First-principles data

lithium lanthanum iron carbide (LiLa7Fe6C14) (#38) / DFT (r2SCAN) / cell volume per atom 14 Å³ per atom
nickel palladium antimonide (Ni3PdSb3) (#15) / r2SCAN+rVV10 / cell volume per atom 17 Å³ per atom
Pd2O5S (#122) / r2SCAN+rVV10 / cell volume per atom 12 Å³ per atom
Ti2BC (#63) / DFT (r2SCAN) / cell volume per atom 11 Å³ per atom